r2SCAN gives CoMg₃O₄ (Pm3̄m, No. 221) a calculated lowest direct bandgap of 1.40 eV.